Calculated properties

We ran RPBE//rev-vdW-DF2 on CH₂CCH* dissociation to CH₂CC* + H* over ε-TaN(101̄1) with N termination and found that its activation barrier from the adsorbed reactant is 1.04 eV.
We ran RPBE//rev-vdW-DF2 on CH₃CCHC(ads) → CH₂CCHC(ads) + H(ads) on the Ni(111) surface and found that its activation barrier from the adsorbed reactant is 0.61 eV.
We ran rev-vdW-DF2 on CH₃CH₂CH₂CH₂(ads) → CH₃CH₂CH₂CH(ads) + H(ads) on the Co(0001) surface (remark: this method missed its lab check) and found that its activation barrier from the adsorbed reactant is 0.51 eV.
When the dissociation of adsorbed CH₃N(CH)CH₃ into adsorbed CH₃N(C)CH₃ and H on the Al/Co-terminated CoAl(110) surface is calculated with optB88-vdW//rev-vdW-DF2 (remark: the same calculation in rev-vdW-DF2 missed its lab check; the saddle is mainly another motion than the bond's breaking), the activation barrier from the adsorbed reactant is 0.20 eV.
We ran optB88-vdW//rev-vdW-DF2 on CHCHO(ads) → C₂H₂(ads) + O(ads) on the Ir(111) surface (remark: the same calculation in rev-vdW-DF2 missed its lab check) and found that its activation barrier from the adsorbed reactant is 1.39 eV.
We ran RPBE//rev-vdW-DF2 on MoO(HCl)(NH₂)Cl₂* dissociation to MoO(NH₂)Cl₂* + HCl* on β-Mo₂N(001) (Mo/N termination) (remark: the saddle is mainly another motion than the bond's breaking) and found that its activation barrier from the adsorbed reactant is 0.45 eV.
When cyclo[C(C(C)(CH₃))CHCC(CH₂)CHCH](ads) → cyclo[C(C(C)(CH₃))CCC(CH₂)CHCH](ads) + H(ads) on Ru(0001) is calculated with r2SCAN+rVV10//rev-vdW-DF2 (remark: the same calculation in rev-vdW-DF2 missed its lab check), the activation barrier from the adsorbed reactant is 0.99 eV.
When MoOCl(ads) → MoO(ads) + Cl(ads) on the Mo(111) surface is calculated with RPBE//rev-vdW-DF2, the activation barrier from the adsorbed reactant is 0.30 eV.
We ran r2SCAN+rVV10//rev-vdW-DF2 on the reaction cyclo[C(O)CH2CH2CHCHCH2CH2CH]* → cyclo[C(O)CH2CHCHCHCH2CH2CH]* + H* on Cu(111) (remark: the same calculation in rev-vdW-DF2 missed its lab check) and found that its activation barrier from the adsorbed reactant is 0.79 eV.
When the dissociation of adsorbed SiHCl₃ into adsorbed SiCl₃ and H on Mo/Si-terminated tetragonal MoSi₂(110) is calculated with RPBE//rev-vdW-DF2 (remark: the saddle is mainly another motion than the bond's breaking), the activation barrier from the adsorbed reactant is 0.21 eV and the energy of the transition state relative to the gas-phase reactant is -0.46 eV.
When RhO(CH₂CHCH₂)(ads) → Rh(CH₂CHCH₂)(ads) + O(ads) on the Rh(211) surface is calculated with r2SCAN+rVV10//rev-vdW-DF2 (remark: the same calculation in rev-vdW-DF2 missed its lab check; the slab's lower magnetic state isn't used), the activation barrier from the adsorbed reactant is 0.58 eV.
When the reaction SiHF₂(a) → SiF₂(a) + H(a) on PtSi(011), Si termination, b < a < c axis convention is calculated with optB88-vdW//rev-vdW-DF2 (remark: the same calculation in rev-vdW-DF2 missed its lab check), the activation barrier from the adsorbed reactant is 0.51 eV.
We ran RPBE//rev-vdW-DF2 on *CH₃O → *HCHO + *H on NbSi₂(101̄2) (Si-terminated) and found that its activation barrier from the adsorbed reactant is 1.65 eV.
When the reaction Ti(CH3CH(CH3)O)4* → Ti(CH3CH(CH3)O)3(CH3C(CH3)O)* + H* on Si-terminated C54-TiSi2(111) is calculated with optB88-vdW//rev-vdW-DF2 (remark: the same calculation in rev-vdW-DF2 missed its lab check; DFT didn't follow the whole path), the activation barrier from the adsorbed reactant is 1.12 eV and the energy of the transition state relative to the gas-phase reactant is -0.95 eV.
We ran rev-vdW-DF2 on splitting of Al(C₂H₅)₃Br* into Al(C₂H₅)₂Br* and C₂H₅* on Al-terminated γ-TiAl(110) (remark: this method missed its lab check; only an estimate, as no saddle converged; further bonds break past the saddle) and found that its activation barrier from the adsorbed reactant is 0.42 eV.
We ran RPBE//rev-vdW-DF2 on the reaction Ru(CH3NC(CH3)NCH2)(Me-amd)(CO)2* → Ru(Me-amd)(CO)2* + CH3NC(CH3)NCH2* on Al-terminated RuAl(100) (Me-amd: N,N'-dimethylacetamidinate) and found that its activation barrier from the adsorbed reactant is 0.02 eV.
When the reaction Ru(chd)(CO)2* → Ru(CO)2* + chd* on Ru/Si-terminated CsCl-type RuSi(110) (chd: 1,3-cyclohexadiene) is calculated with optB88-vdW//rev-vdW-DF2 (remark: the same calculation in rev-vdW-DF2 missed its lab check), the activation barrier from the adsorbed reactant is 1.35 eV.
When *MoO₂I₂ → *MoOI₂ + *O on Mo₃Si(110) (Si-terminated) is calculated with r2SCAN+rVV10//rev-vdW-DF2 (remark: the same calculation in rev-vdW-DF2 missed its lab check; it probably has a faster way to split), the activation barrier from the adsorbed reactant is 0.79 eV and the energy of the transition state relative to the gas-phase reactant is -3.41 eV.
We ran optB88-vdW//rev-vdW-DF2 on the reaction CH2NH* → CH2* + NH* on Al/Ir-terminated IrAl(110) (remark: the same calculation in rev-vdW-DF2 missed its lab check) and found that its activation barrier from the adsorbed reactant is 0.91 eV and its energy of the transition state relative to the gas-phase reactant is -0.68 eV.
We ran optB88-vdW//rev-vdW-DF2 on Ni(PF₃)₄(ads) → Ni(PF₃)₃(ads) + PF₃(ads) on NiAl(110) (Al/Ni termination, Al precoverage 12.2 nm⁻²) (in-plane cell area 1.64 nm²) (remark: the same calculation in rev-vdW-DF2 missed its lab check on clean surfaces' barriers) and found that its activation barrier from the adsorbed reactant is 0.94 eV, its energy of the transition state relative to the gas-phase reactant is 0.29 eV and its energy of the transition state less that on the clean surface, both relative to the gas is -0.28 eV.
We ran RPBE//rev-vdW-DF2 on the fragmentation of adsorbed SiCl₂OCH₃ into CH₃O and SiCl₂ adspecies on Si-terminated TaSi₂(101̄2) and found that its activation barrier from the adsorbed reactant is 0.34 eV.
When C₂H₅(ads) → C₂H₄(ads) + H(ads) on the W(110) surface is calculated with optB88-vdW//rev-vdW-DF2 (remark: the same calculation in rev-vdW-DF2 missed its lab check), the activation barrier from the adsorbed reactant is 0.31 eV.
We ran RPBE//rev-vdW-DF2 on the reaction SiCl2F* → SiCl2* + F* on Si-terminated NiSi2(111) and found that its activation barrier from the adsorbed reactant is 1.22 eV.
When the dissociation of adsorbed CH₃CNCH₂ into adsorbed CH₂CNCH₂ and H on the Al/Rh-terminated RhAl(110) surface is calculated with RPBE//rev-vdW-DF2, the activation barrier from the adsorbed reactant is 0.74 eV.
We ran rev-vdW-DF2 on decomposition of adsorbed Al(C₂H₅)₂ to adsorbed Al(C₂H₅) and adsorbed C₂H₅ on Al/Sc-terminated Al₃Sc(111) (remark: this method missed its lab check) and found that its activation barrier from the adsorbed reactant is 0.78 eV.